## MnP-type NiSi [Pnma], Ru on Ni's site next to a vacancy of Ni, in the lowest form on its migration path
DFT-PBEsol results
remark: a rival form or path lies close; not checked against measurements
lowest eigenvalue of the elastic dipole tensor (positive for lattice expansion): -2.5 eV
intermediate principal elastic dipole component (sign convention: positive = expansive): 0.4 eV
largest principal value of the elastic dipole tensor (positive for lattice expansion): 2.8 eV

## zinc-blende SiC, Fe_i defect, at the energy minimum of the migration path
hybrid DFT (HSE06) results
remark: not checked against measurements
P_min (q = 0), lowest principal value of the elastic dipole tensor P_ij (P > 0 for expansion): 11.9 eV
P_2 (q = 0), elastic dipole tensor eigenvalue with P_1 ≤ P_2 ≤ P_3 (positive for expansion): 14.9 eV
largest principal value of the elastic dipole tensor in charge state 0 (positive for lattice expansion): 14.9 eV

## alpha-Al2O3 [R-3c], Ge on Al's site next to interstitial H, in its lowest form at each charge
DD-r2SCAN results
remark: the supercell may bias an open shell's anisotropy; not checked against measurements
minimum eigenvalue of the elastic dipole tensor P(q = -1), electron chemical potential at the VBM (positive for a defect that expands the host): 10.4 eV
middle eigenvalue of the elastic dipole tensor, charge state -1, E_F at the valence band maximum (positive for lattice expansion): 26.6 eV
highest elastic dipole principal value for the defect with charge -1, Fermi level at the top of the valence band (expansion positive): 26.6 eV

## β-Si3N4, B_Si-C_N complex, ground-state structure at each charge state q
DFT (r2SCAN) results
remark: the supercell may bias an open shell's anisotropy; not checked against measurements
minimum eigenvalue of the elastic dipole tensor P(q = -1), electron chemical potential at the VBM (positive for a defect that expands the host): -9.5 eV
middle eigenvalue of the elastic dipole tensor, charge state -1, E_F at the valence band maximum (positive for lattice expansion): -2.9 eV
highest elastic dipole principal value for the defect with charge -1, Fermi level at the top of the valence band (expansion positive): -1.8 eV

## C54 TiSi2 [Fddd], Re_Ti defect
RPBE results
remark: not checked against measurements
lowest eigenvalue of the elastic dipole tensor (positive for lattice expansion): -5.4 eV
intermediate principal elastic dipole component (sign convention: positive = expansive): -5.2 eV
largest principal value of the elastic dipole tensor (positive for lattice expansion): -4.1 eV

## m-ZrO2, Cl_O-F_O complex, ground-state structure at each charge state q
DFT (r2SCAN) results
remark: the supercell may bias an open shell's anisotropy; not checked against measurements
minimum eigenvalue of the elastic dipole tensor P(q = +1), electron chemical potential at the VBM (positive for a defect that expands the host): 1.6 eV
middle eigenvalue of the elastic dipole tensor, charge state +1, E_F at the valence band maximum (positive for lattice expansion): 6.2 eV
highest elastic dipole principal value for the defect with charge +1, Fermi level at the top of the valence band (expansion positive): 17.5 eV

## C [Fd-3m], interstitial H, in its lowest form at each charge
DFT (r2SCAN) results
P_min (q = 0), lowest principal value of the elastic dipole tensor P_ij (P > 0 for expansion): 3.4 eV
P_2 (q = 0), elastic dipole tensor eigenvalue with P_1 ≤ P_2 ≤ P_3 (positive for expansion): 3.4 eV
largest principal value of the elastic dipole tensor in charge state 0 (positive for lattice expansion): 35.2 eV

## Si-I, Tc_i defect, ground-state structure at each charge state q
hybrid DFT (HSE06) results
P_min (q = 0), lowest principal value of the elastic dipole tensor P_ij (P > 0 for expansion): -0.2 eV
P_2 (q = 0), elastic dipole tensor eigenvalue with P_1 ≤ P_2 ≤ P_3 (positive for expansion): 1.1 eV
largest principal value of the elastic dipole tensor in charge state 0 (positive for lattice expansion): 1.1 eV